Simulation summary

Al(CH3)2Cl(a) → Al(CH3)2(a) + Cl(a) on the Mo(111) facet; harmonic transition-state theory on r²SCAN+rVV10//rev-vdW-DF2 (remark: the same calculation in rev-vdW-DF2 missed its lab check on barriers); log10(k1/s⁻¹), forward step, T = 200 °C 9.4; log10(k1/s⁻¹), forward step, T = 300 °C 9.9; log10(k1/s⁻¹), forward step, T = 400 °C 10.3; log10 of the reverse rate constant in s⁻¹ at 300 °C, per site at unit coverages 8.5; log10 γ at 300 °C, γ = reaction probability per gas-surface collision 0.0
acac* + HCOOH* → Hacac* + HCOO* on Rh(111), Hacac: acetylacetone (enol), acac: acetylacetonate; harmonic transition-state theory on RPBE//rev-vdW-DF2; log10 of the forward rate constant in s⁻¹ at 200 °C, per site at unit coverages 10.0; log10 of the forward rate constant in s⁻¹ at 300 °C, per site at unit coverages 10.4; log10 of the forward rate constant in s⁻¹ at 400 °C, per site at unit coverages 10.6; log10 of the reverse rate constant in s⁻¹ at 300 °C, per site at unit coverages 8.6
surface reaction CHNH_ads → CH_ads + NH_ads over Ru(0001); harmonic transition-state theory on r²SCAN+rVV10//rev-vdW-DF2 (remark: the same calculation in rev-vdW-DF2 missed its lab check on barriers); log10(k1/s⁻¹), forward step, T = 200 °C 4.5; log10(k1/s⁻¹), forward step, T = 300 °C 6.0; log10(k1/s⁻¹), forward step, T = 400 °C 7.1; log10 of the reverse rate constant in s⁻¹ at 300 °C, per site at unit coverages -4.4
the reaction TiF4* + Si* → TiF3* + SiF* on Si-terminated C54-TiSi2(111); harmonic transition-state theory on RPBE//rev-vdW-DF2 (remark: the surface itself rearranges; the saddle is only one stage's, and another may be higher; DFT didn't follow the whole path); log10 of the forward rate constant in s⁻¹ at 200 °C, per site at unit coverages 4.3; log10 of the forward rate constant in s⁻¹ at 300 °C, per site at unit coverages 5.6; log10 of the forward rate constant in s⁻¹ at 400 °C, per site at unit coverages 6.6
surface reaction CCHCHCHC(ads) + O(ads) → CCHCHCC(ads) + OH(ads) on Ir(211); harmonic transition-state theory on RPBE//rev-vdW-DF2; log10 of the forward rate constant in s⁻¹ at 200 °C, per site at unit coverages -3.4; log10 of the forward rate constant in s⁻¹ at 300 °C, per site at unit coverages -0.3; log10 of the forward rate constant in s⁻¹ at 400 °C, per site at unit coverages 1.9; log10 of the reverse rate constant in s⁻¹ at 300 °C, per site at unit coverages 0.9